First-principles data

According to PBEsol ΔSCF on r²SCAN+rVV10 geometries, a C atom (in a molecule with no bond to the surface; bonded to H and 2 C; one of 5 alike) of intact adsorbed benzaldehyde on a-SiO2 with OH coverage of 4.1 nm⁻² (areal coverage of 0.69 per square nanometer) (remark: not checked against measurements; one small patch, and a learned potential made the glass; the surface is metastable, as it has a lower form; at best metastable, as a reacted form is lower) has a core-level C 1s binding-energy shift (relative to C bonded to H and 2 C in gaseous benzaldehyde, 1.39 and 1.39 Å from its heavy neighbours) of -0.57 eV.